Calculated properties

* Dy3Os (space group Pnma): r2SCAN interband part of Im ε(ω) at a photon energy of 0.5 eV 68, interband part of Im ε(ω) at a photon energy of 0.75 eV 48, interband part of Im ε(ω) at a photon energy of 1 eV 38, interband part of Im ε(ω) at a photon energy of 1.25 eV 26, interband part of Im ε(ω) at a photon energy of 1.5 eV 19, interband part of Im ε(ω) at a photon energy of 2 eV 21
* Sr2InSn3 (space group Cm, No. 8): r2SCAN interband part of Im ε(ω) at a photon energy of 3 eV 16, interband part of Im ε(ω) at a photon energy of 5 eV 4.8
* V2CrZn (space group P4/mmm, No. 123): r2SCAN interband part of Im ε(ω) at a photon energy of 0.5 eV 47, interband part of Im ε(ω) at a photon energy of 0.75 eV 54, interband part of Im ε(ω) at a photon energy of 1 eV 47, interband part of Im ε(ω) at a photon energy of 1.25 eV 40, interband part of Im ε(ω) at a photon energy of 1.5 eV 35, interband part of Im ε(ω) at a photon energy of 2 eV 39
* Y6Se3S2 (space group C2/m, No. 12): r2SCAN interband part of Im ε(ω) at a photon energy of 3 eV 4.1, interband part of Im ε(ω) at a photon energy of 5 eV 3.7
* TaRu4Ga3 (space group I4/mmm): r2SCAN interband part of Im ε(ω) at a photon energy of 0.5 eV 14, interband part of Im ε(ω) at a photon energy of 0.75 eV 12, interband part of Im ε(ω) at a photon energy of 1 eV 12, interband part of Im ε(ω) at a photon energy of 1.25 eV 10, interband part of Im ε(ω) at a photon energy of 1.5 eV 13, interband part of Im ε(ω) at a photon energy of 2 eV 17
* Ta2BeP (space group P21/m): r2SCAN interband part of Im ε(ω) at a photon energy of 0.5 eV 64, interband part of Im ε(ω) at a photon energy of 0.75 eV 32, interband part of Im ε(ω) at a photon energy of 1 eV 28, interband part of Im ε(ω) at a photon energy of 1.25 eV 28, interband part of Im ε(ω) at a photon energy of 1.5 eV 22, interband part of Im ε(ω) at a photon energy of 2 eV 20
* BaPdPt2In4 (space group R-3m, No. 166): r2SCAN interband part of Im ε(ω) at a photon energy of 3 eV 8.4, interband part of Im ε(ω) at a photon energy of 5 eV 5.5
* Ag3Au (space group I4/mmm, No. 139): r2SCAN interband part of Im ε(ω) at a photon energy of 3 eV 2.5, interband part of Im ε(ω) at a photon energy of 5 eV 4.3
* Ba2In15Sn2 (space group R-3m): r2SCAN interband part of Im ε(ω) at a photon energy of 0.5 eV 231, interband part of Im ε(ω) at a photon energy of 0.75 eV 129, interband part of Im ε(ω) at a photon energy of 1 eV 78, interband part of Im ε(ω) at a photon energy of 1.25 eV 53, interband part of Im ε(ω) at a photon energy of 1.5 eV 39, interband part of Im ε(ω) at a photon energy of 2 eV 24
* LaIrIn (space group P-62m, No. 189): r2SCAN interband part of Im ε(ω) at a photon energy of 0.5 eV 74, interband part of Im ε(ω) at a photon energy of 0.75 eV 55, interband part of Im ε(ω) at a photon energy of 1 eV 33, interband part of Im ε(ω) at a photon energy of 1.25 eV 26, interband part of Im ε(ω) at a photon energy of 1.5 eV 21, interband part of Im ε(ω) at a photon energy of 2 eV 16
* HfTiZn (space group I4mm, No. 107): r2SCAN interband part of Im ε(ω) at a photon energy of 3 eV 14, interband part of Im ε(ω) at a photon energy of 5 eV 7.5
* Mg5Ga6 (space group P63/mcm): r2SCAN interband part of Im ε(ω) at a photon energy of 3 eV 14, interband part of Im ε(ω) at a photon energy of 5 eV 2.8
* Th2PtP2 (space group P6_3/mmc, No. 194): r2SCAN interband part of Im ε(ω) at a photon energy of 3 eV 9.9, interband part of Im ε(ω) at a photon energy of 5 eV 13
* ScZrPdZn (space group P4mm): r2SCAN interband part of Im ε(ω) at a photon energy of 3 eV 9.6, interband part of Im ε(ω) at a photon energy of 5 eV 9.8
* Mg2Zr2CuAgAu2 (space group P-4m2, No. 115): r2SCAN interband part of Im ε(ω) at a photon energy of 3 eV 7.8, interband part of Im ε(ω) at a photon energy of 5 eV 8.3
* Ni3Sn (space group P6_3/mmc, No. 194): r2SCAN interband part of Im ε(ω) at a photon energy of 3 eV 7.0, interband part of Im ε(ω) at a photon energy of 5 eV 11